Calculations on the gas-phase DI channel e⁻ + InCl2Br → 2e⁻ + InClBr⁺ + Cl with r2SCAN-D4//ωB97X-D3(BJ) (remark: not checked against measurements) yield a thermodynamic threshold (T = 0 K) of 11.66 eV.
Calculations on Si(111) with one H on every top Si atom after H→F exchange of 0.9 per nm² (1.15 nm² supercell) with HSE06//r2SCAN+rVV10 (remark: r2SCAN+rVV10 missed its lab check on level shifts) yield a valence-band maximum (VBM) of the upper half-slab on the absolute vacuum scale of -5.36 eV and a LUMO level of the upper half of the slab relative to vacuum of -3.66 eV.
Calculations on an In atom (with a share of the trapped electrons; neighbours O at 2.11, 2.15, 2.27 and 2.45 Å; nearest metal Ga at 2.71 Å; 1.77 Å from the defect) at an O vacancy holding one H (charge -1; as H on metal; the missing O was bonded to 1 In, 1 Ga and 1 Zn; nearest metals Ga at 1.4 Å, In at 1.8 Å, Zn at 2.2 Å, In at 3.2 Å and Zn at 3.3 Å) in In-Ga-Zn oxide (amorphous, 4:2:3 metal atomic ratio) with r2SCAN (remark: such values missed their lab check, which had only other elements; a learned potential made the glass; it may ionize in a larger cell; metals trap two of the electrons, and in HSE06 such forms are almost never as stable as charge +1) yield a ¹¹⁵In C_Q of -389 MHz and a quadrupolar asymmetry parameter η_Q of 0.20.
With optB88-vdW//rev-vdW-DF2, we obtain for Mo(CH3NCH2)/Mo5Si3(110) (Si-terminated) (remark: the same calculation in rev-vdW-DF2 missed its lab check) a ΔE_form (ref. Mo(s), CH4(g), NH3(g), H2(g)) of 2.36 eV.
Calculations on a Si dangling bond (backed by two N and one O) with added O near the interface of Si4O5N2 on Si(001) (1.9 Å into the amorphous Si4O5N2 from interface 1) with HISS (remark: one site in one model; shallow levels aren't counted; a lower structure may be missing; the passivant also bonds to other atoms) yield a charge state stable for all Fermi levels in the Si band gap of -1 e.
With rev-vdW-DF2 on r2SCAN+rVV10 geometries, we obtain for the reaction Si-O + HF → Si-F + H-O of one molecule with one Si-O bond in densified amorphous SiO2 (lowest found in a search over such bonds) (remark: the same calculation in r2SCAN+rVV10 missed its lab check on reaction energies; the glass is a bond-switching model) a ΔE_rxn (vs. free molecule + empty glass, negative = favourable) of -0.86 eV.
Calculations on the bound Cl–vacancy pair, with the vacancy on the Al site, in tetragonal Ru2Al3 in I4/mmm (lowest-energy Al site, Cl coordinated by 4 Ru and 5 Al) with r2SCAN+rVV10 on rescaled r2SCAN geometries (remark: not checked against measurements) yield an interstitial Cl–vacancy binding energy without zero-point correction (positive = attractive) of 4.69 eV and a zero-point-corrected vacancy binding energy E_bind of interstitial Cl (ZPE from r2SCAN, positive when binding is favorable) of 4.70 eV.
With HSE06//r2SCAN+rVV10, we obtain for the reaction N(surface) + 3/2 Cl2(g) → 3 Cl(surface) + 1/2 N2(g) on initially bare GaN(10-10) with 4.1 N per nm² removed and 3 Cl put in place of each (0.99 nm² supercell) (remark: not checked against measurements; a rebuilt layer, which a real surface needn't reach) a cumulative average reaction energy up to this coverage, starting from zero of -5.00 eV.
With scalar-relativistic r2SCAN, we obtain for a free pair of neutral rhodium and lead atoms (lowest-lying state found, unrestricted orbitals) a N_α − N_β at R = 1 Å of 3, a N_α − N_β at R = 1.1 Å of 3, a N_α − N_β at R = 1.2 Å of 3, a N_α − N_β at R = 1.3 Å of 3, a N_α − N_β at R = 1.4 Å of 1 and a N_α − N_β at R = 1.5 Å of 1.
With HSE06 on r2SCAN geometries, we obtain for an O atom (bonded to 3 In and 1 Ga; 3.04 Å from the defect) at an O vacancy (charge 0; the missing O was bonded to 4 In; nearest metals In at 1.7 Å, In at 2.3 Å, In at 2.6 Å, In at 2.7 Å and Ga at 3.4 Å) in In-Ga-Zn oxide (amorphous, 10:1:1 metal atomic ratio) (remark: such values missed their lab check; a learned potential made the glass; it may ionize in a larger cell) a C_Q (e²qQ/h) of ¹⁷O of -3.00 MHz.
With r2SCAN+rVV10, we obtain for a free-standing rutile (P42/mnm) TiO2(110) slab with 4 cation layers ((2×1) cell, 1 NH3(ads)/38 Å² on each side) (remark: not checked against measurements; sensitive to the arrangement of H; the k-mesh can miss a band edge) an electron affinity E_vac − E_C (bulk E_C, avg. of both faces) of 3.40 eV.
With CCSD(T)//PBE0-D3(BJ), we obtain for the gas-phase reaction BHF2 → BHF + F (remark: not checked against measurements) an enthalpy of bond dissociation at 298 K of 719.6 kJ mol⁻¹.